r2SCAN+rVV10 gives a (110) slab of radium nitrate (Ra(NO3)2) (Pa-3) a surface energy of 0.38 J/m2.
DFT (r2SCAN) predicts that Ti11Mo5N15 (P4mm) has an enthalpy of formation of -1.47 eV atom⁻¹.
r2SCAN+rVV10 gives InGeAsO6 (P312) an electron density-of-states effective mass of 0.25 m_e, a density of states effective mass of holes mdh of 15.21 m_e, a minimum energy separation to the next conduction band for states near the CBM of 3.96 eV, a lightest principal electron mass of 0.25 m_e, an electron effective mass in the heaviest direction of 0.27 m_e and a splitting between the spin-up and spin-down conduction band minima of 0.00 eV.
r2SCAN+rVV10 gives MoGa3Al (R-3m) a compression modulus of 100 GPa.
DFT (r2SCAN) predicts that Co2ZrIn (Fm-3m) has a net magnetic moment μ of 0.00 Bohr magnetons per atom.
DFT (r2SCAN) predicts that the (310) surface of Ti4VC4N (I4/m) has a surface energy of 1.55 J/m2.
DD-RSH-CAM with spin-orbit coupling gives NaSn2I3Br2 (Cmcm) an offset of the lowest direct gap above the band gap calculated with DD-RSH-CAM of 0.00 eV.
r2SCAN+rVV10 gives a LaWB4(130) slab (Cmmm) a surface energy of 2.40 J/m2.